First-principles data

- Y$_3$Sc$_2$Al$_2$N$_7$ [No. 139]: DFT-PBEsol average volume per atom 12.1 Å^3/atom
- GeSb [R3m]: r²SCAN+rVV10 average volume per atom 29.3 Å^3/atom
- V$_2$FePt$_5$ [No. 65]: DFT-PBEsol (remark: doubtful) average volume per atom 14.0 Å^3/atom
- C$_6$H$_4$ClNO [No. 4], at 0.5 gigapascals: HSE06+D3(BJ) average volume per atom 11.2 Å^3/atom
- Cs6RbKHg4P4 [Cm]: PET-OMAD-S (machine-learned potential) (remark: doubtful: it relaxed to a cell whose proportions differ from the given one's by over 8%) average volume per atom 45.3 Å^3/atom
- HfZr3SiC2 [Cmcm]: MACE-MPA-0 (machine-learned potential) average volume per atom 15.9 Å^3/atom
- Al$_7$AsSb$_6$ [No. 119]: DFT (r2SCAN) average volume per atom 28.5 Å^3/atom
- Cu$_3$AgIn$_5$ [No. 119]: PET-OMat-S (machine-learned potential) average volume per atom 20.9 Å^3/atom